PtSSe in Pmn21 by r2SCAN+rVV10 (remark: without LO-TO splitting) => ω_max(Γ) 328 cm^-1
tetragonal Ru4PdSi5 in P4/mmm by PBEsol (remark: without LO-TO splitting) => ω_max(Γ) 469 cm^-1
tetragonal LaZnSi in I-4m2 by PBEsol (remark: without LO-TO splitting) => ω_max(Γ) 400 cm^-1
rhombohedral AlGeTe2 in R-3m, with the lattice vectors of InGeTe2 by HSE06 (remark: without LO-TO splitting) => ω_max(Γ) 208 cm^-1
trigonal Co2Zn2Ge in P-3m1, uniaxial strain ε = -2.4% along [11-20] by HISS (remark: without LO-TO splitting) => ω_max(Γ) 317 cm^-1
tetragonal Mg5PdGa in P4/mmm by PET-MAD-S 1.6 (machine-learned potential) (remark: without LO-TO splitting) => ω_max(Γ) 292 cm^-1
orthorhombic Ca2MgBiAs in Cmc21 by PET-OMat-S (machine-learned potential) (remark: without LO-TO splitting) => ω_max(Γ) 267 cm^-1
orthorhombic Ag2Se in P212121 by PBEsol (remark: without LO-TO splitting) => ω_max(Γ) 186 cm^-1